First-principles data

compound  symmetry  system  method  remark  result  lab value
scandium niobate  No. 65  -  PBEsol  -  atomic volume 11.8 Å³ per atom  -
Mo4SSe4Te3  P3m1  +1% biaxial strain in the (0001) plane  PET-OMat-S+D3(BJ) (machine-learned potential)  -  lowest optical phonon frequency at Γ (imaginary shown as negative) 17.50 cm-1  -
hafnium diselenide  -  atomically thin sheet, uniaxial strain εyy = +1.6%, y in-plane and ⊥ shortest lattice vector  PBE  without LO-TO splitting  highest Γ-point phonon frequency 219 cm-1  -
Ge₆SiC₅  No. 8  under an applied pressure of 12 GPa  LDA  -  electronic density of states near the Fermi level (within about 0.4 eV) 0.181 states/eV per atom  -
ordered W₀.₇₅Mo₀.₂₅O₃  No. 123  biaxial ε∥ = -1%, (001) plane  PBEsol  -  cell parameter a 7.530 Å; unit cell dimension c 3.809 Å; density ρ 6.455 g cm⁻³; avg. NN distance rNN 1.886 Å; smallest first-neighbour distance of tungsten 1.882 Å; longest W bond length in the first coordination shell 1.904 Å  -
cubic boron phosphide  -  -  LAK  -  shear modulus (VRH average) 181.9 GPa; modulus of elasticity (Hill average) 400.9 GPa; C11 370.7 GPa; C12 66.52 GPa; C44 204.9 GPa  shear modulus 136 GPa, Young's modulus 324 GPa, C11 315 GPa (cubic, single crystal, 298 K), C12 100 GPa (293 K), C44 160 GPa (zincblende, 298 K, Brillouin scattering)
calcium sulfide  No. 216  -  LDA  -  theoretical smallest direct gap 3.502 eV  CaS (Fm-3m): smallest direct gap 5.3 eV
MnCrGe₂  No. 225  -  r2SCAN+rVV10  -  theoretical energy gap 0.00 eV  -